Calculated properties

We ran HSE06 on substitutional Pt on the Cu site in Au$_2$CuSn$_3$ [P2$_1$/m] (1 in 4) and found that its mean density of states in a window of roughly ±0.4 eV centred on E$_F$ is 0.297 states/eV per atom. We ran PBEsol on a neutral In monovacancy (site 1 of 2) in Ni$_6$In$_2$SnSb [Pmm2] (30-atom cell) and found that its mean density of states in a window of roughly ±0.4 eV centred on E$_F$ is 0.711 states/eV per atom. We ran vdW-DF on Sr$_9$CaSi$_6$ [C2/m] and found that its mean density of states in a window of roughly ±0.4 eV centred on E$_F$ is 0.535 states/eV per atom. We ran PBEsol on a neutral Se monovacancy in PdBiSe [P3m1] (27-atom cell) and found that its mean density of states in a window of roughly ±0.4 eV centred on E$_F$ is 0.430 states/eV per atom.